DFT results

Within SevenNet-0 (machine-learned potential), a neutral native N interstitial in Hf5CN4 (I4/m, no. 87) (30-atom supercell, referenced to the pure elements) is found to have a ΔE_f of 2.04 eV.